Computed values

Q: What does DFT-r2SCAN give for GeSeS (#6)?
A: The electronic permittivity by r2SCAN is 6.07.

Task: estimate the r²SCAN+rVV10 result for CsBeAlAs2 (#119).
Answer: magnetic moment 0.0 μB per atom

Q: What does DFT-PBE give for MnCo3P2 (#31)?
A: The density is 7.40 g/cm³, the energy above competing phases is 32 meV/atom, the cohesive energy is 4.89 eV/atom and the states at Fermi level is 0.70 per eV per atom.

Q: What does DFT-r2SCAN give for LaMn3V4O12 (#204)?
A: The largest atomic moment is 3.61 μB, the magnetisation is 1.13 T and the size of the spin polarisation at Fermi level is 100 %.

Q: What does r²SCAN+U give for KMnCl2F (#123)?
A: The largest atomic moment is 4.11 μB, the magnetisation is 0.00 T and the lead of parallel spins over the best other order is -38 meV per magnetic atom.

Task: estimate the DFT-r2SCAN result for Ta6InGa (Pm-3).
Answer: formation energy 0.0 eV per atom

Task: estimate the r²SCAN0 result for CsB2F7 (#11).
Answer: computed least direct gap 11.46 eV, density 2.77 g/cm³ and energy above competing phases -6 meV/atom

Task: estimate the DFT-r2SCAN result for LaPd3S4 (Pm-3n).
Answer: shear modulus 35 GPa and Young's modulus 95 GPa

Task: estimate the DFT-PBE result for ScTaCo2Sb2 (I-42d).
Answer: volume 18 Å³ per atom

Q: What does DFT-r2SCAN give for Li4CuF6 (#12)?
A: The volume is 9 Å³ per atom.

Task: estimate the r²SCAN+rVV10 result for TlTaSe3 (Cmc21).
Answer: formation energy -0.7 eV per atom

Task: estimate the DFT-PBE result for Be5B7 (#215).
Answer: bulk modulus 200 GPa